A gain peak (mostly the scissor of PH2 bonded to Si) in the infrared difference spectrum (after less before, reacting groups only, field normal to the surface, 20 cm-1 line width) of the step PH3(g) → PH2* + H* (at the two atoms of one dimer (bare Si and bare Ge)) on clean Si(001)-2×1 (2.4 nm² cell) was studied in r²SCAN+rVV10 (remark: not checked against measurements; this method's intensities are noisy on Si and Ge, and weak ones by twofold or more; the product may have lower forms), where its integrated absorption intensity A gained per cell, as for one IR line of equal height equals 2.5 km/mol.